formula & system & theory & remark & NQCC C_Q for Ga-71 [MHz] & asymmetry ηQ of the quadrupole coupling tensor \\
\hline
amorphous mixed oxide of indium, gallium and zinc in the atomic proportions 1:3:2 & Ga atom (with a share of the trapped electrons; neighbours O at 1.89, 1.92 and 1.94 Å; nearest metal Zn at 2.38 Å; 3.25 Å from the defect) at interstitial H (charge -1; as a hydroxyl; nearest metals Zn at 2.4 Å, Zn at 2.5 Å, Ga at 2.5 Å, Zn at 2.8 Å and In at 3.1 Å) & HSE06 on r2SCAN geometries & such values missed their lab check; a learned potential made the glass; metals trap two of the electrons, and in HSE06 such forms are almost never as stable as charge +1; includes a lasting rearrangement of the glass & -32.4 & 0.15 \\